First-principles data

Formula & Space group & Theory & V/N [Å^3/atom] \\
\hline
In2TiO5 & Pnma, No. 62 & HSE06 hybrid DFT & 11.8 \\